Task: estimate the r²SCAN + T-matrix and Boltzmann transport result for C-site Li (Li_C) in 4H-SiC (4H structure, lithium shifted off the quasicubic carbon site to an interstitial-like position next to the vacancy, 1×10²⁰ defects per cm³ in the +3 charge state, ignoring scattering by free carriers) (remark: this method missed its lab check on dopants that give free carriers).
Answer: mean phonon-defect scattering rate from the mass change alone (2 THz) 0.0023 ns⁻¹, mean phonon-defect scattering rate from the mass change alone (3 THz) 0.011 ns⁻¹, mean phonon-defect scattering rate from the mass change alone (4 THz) 0.036 ns⁻¹, mean phonon-defect scattering rate from the mass change alone (6 THz) 0.19 ns⁻¹, mean phonon-defect scattering rate from the mass change alone (8 THz) 0.71 ns⁻¹ and mean phonon-defect scattering rate from the mass change alone (12 THz) 1.4 ns⁻¹